Ag4Cu (Cmcm), (001) surface, 8.0 Å film
functional: SOGGA
remark: doubtful: the k-mesh, or the interpolation on it, may be too coarse
N(E) within ~0.2 eV of EF: 0.308 states/eV per atom

NbSn (Cmcm), (001) surface, 17.7 Å film
functional: PBEsol
calculated energy band gap: 0.0 eV

trigonal Ru₅Ni₃ (#156)
functional: SevenNet-l3i5 (machine-learned potential)
C44: 63.86 GPa
VRH Poisson's ratio: 0.341
longitudinal acoustic velocity (polycrystalline average): 5.423 km/s
S-wave velocity of the polycrystalline material: 2.664 km/s
Debye temperature ΘD from the average sound velocity: 376.4 K

(010) orthorhombic PtNi₂B surface (#63), 8.3 Å film
functional: HSE06
calculated energy band gap: 0.0 eV

trigonal Zr₃Pt₂AuAl₃ (#157)
functional: PBEsol
N(E) within ~0.4 eV of EF: 0.528 states/eV per atom

orthorhombic RuNiCu₂Al₄ (#38), Si at the Al position (Si_Al) (site 1 of 2), 1 in 16
functional: BEEF-vdW
remark: doubtful: it includes the strain energy of another functional's geometry
substitutional energy: 0.7 eV

rhombohedral Sn₂Ge₃Se₂Te₃ (#160)
functional: MACE-MPA-0 (machine-learned potential)
remark: without LO-TO splitting
ω_max(Γ): 172 1/cm

portlandite (CaH₂O₂), neutral vacancy on the O sublattice (V_O), 45-atom cell
functional: DD-RSH-CAM
calculated maximum gap around the Fermi energy: 7.782 eV
calculated E_gap (HOMO-LUMO): 7.782 eV

hexagonal Hf₃ZrIn₃ (#176)
functional: MS-PBEl
N(E) within ~0.4 eV of EF: 0.709 states/eV per atom

orthorhombic Ba₂Au₂Sn (#71)
functional: r2SCAN+SOC
N(E) within ~0.2 eV of EF: 0.286 states/eV per atom

cubic LaTa₄O₁₂ (#229), Nb at the Ta position (Nb_Ta), 1 in 8
functional: r²SCAN
N(E) within ~0.4 eV of EF: 0.378 states/eV per atom

ScPt7 (Fm-3m), neutral Sc vacancy, 32-atom cell
functional: HSE06
N(E) within ~0.4 eV of EF: 0.802 states/eV per atom

orthorhombic Hf₂AlSi₂ (#71)
functional: PET-OMat-S (machine-learned potential)
isotropic shear modulus μ (Hill approximation): 69.87 GPa
VRH Young's modulus: 179.4 GPa
VRH Poisson's ratio: 0.284
longitudinal acoustic velocity (polycrystalline average): 5.169 km/s
S-wave velocity of the polycrystalline material: 2.839 km/s
Debye temperature ΘD from the average sound velocity: 367.4 K

Y₈Ag₂Ga, thin (100)-oriented layer, about 8 Å thick (on the ordered crystal's own axes), with Cd for the outermost Ag
functional: PBEsol
N(E) within ~0.2 eV of EF: 1.325 states/eV per atom

θ-tantalum(III) nitride
functional: PBEsol
N(E) within ~0.4 eV of EF: 0.059 states/eV per atom

monoclinic In₂Ga₂N₃As (#8)
functional: r²SCAN
bulk modulus B: 111 GPa

tetragonal Y₄ZrN₅ (#87), neutral antisite Zr on the Y sublattice (Zr_Y), 30-atom cell, from the pure elements
functional: MS-PBEl
remark: doubtful: it includes the strain energy of another functional's geometry
ΔEf: 0.1 eV

tetragonal Ir₂NiO₆ (#136)
functional: LDA
magnetic moment per atom: 0.1 μB per atom

hexagonal Ba₅Zn₆ (#187)
functional: r2SCAN-L
N(E) within ~0.4 eV of EF: 0.863 states/eV per atom

orthorhombic InAl₃P₂Sb₂ (#35), S at the Sb position (S_Sb), 12.5% S
functional: PBEsol
calculated maximum gap around the Fermi energy: 0.208 eV
calculated E_gap (HOMO-LUMO): 0.000 eV

(110) monoclinic ordered GeS₀.₅Te₀.₅ surface (#11), 6.6 Å film
functional: HSE06
calculated smallest direct gap: 1.714 eV

rhombohedral In₂Ga₂Al₃P₇ (#160)
functional: HSE06
calculated maximum gap around the Fermi energy: 1.790 eV
calculated E_gap (HOMO-LUMO): 1.790 eV

tetragonal MoCoPt₁₄ (#123), neutral vacancy on the Pt sublattice (V_Pt) (site 3 of 5), 32-atom cell
functional: r²SCAN
average outward displacement of the defect's nearest neighbors: -0.041 angstrom
largest host-atom relaxation distance: 0.084 angstrom

(110) Heusler DyPd₂In surface, 4.7 Å film
functional: PBEsol+SOC
magnetic moment per atom: 1.1 μB per atom